{"compound": "GeSb₂Se₄", "system": "neutral Ge-on-Sb antisite defect (site 2 of 2) in a sheet, 28 atoms per supercell", "method": "DFT-LDA", "remark": "doubtful", "work function [eV]": 5.4}
{"compound": "ordered Mo₀.₅W₀.₅Se₁.₅Te₀.₅", "space_group": "P3m1, #156", "system": "As on the Se site (site 4 of 6), 1/18 substitution", "method": "PBE+D3(BJ)", "lattice constant a [Å]": 3.333, "lattice constant c [Å]": 25.76, "mean distance from the doped site to its 3 nearest neighbours [Å]": 2.526, "change in volume per atom [%]": -0.420}
{"compound": "Sn2SiGeO8", "space_group": "P1", "method": "DFT (PBE)", "electron effective mass [electron masses]": 0.57}
{"compound": "AgAl", "space_group": "Pm", "system": "neutral Al-on-Ag antisite (site 3 of 4), 32-atom cell, Ag-rich", "method": "DFT (PBEsol)", "formation energy [eV]": 0.3}